{"formula": "Y₇NbSn₁₆", "sg": "P1̄, #2", "xc": "DFT-r2SCAN", "mean atomic volume [Å^3/atom]": 25.6}
{"formula": "(1 1 1) WIrPt₂ surface", "sg": "I4̄m2, #119", "xc": "DFT-r2SCAN", "electron work function [eV]": 4.98}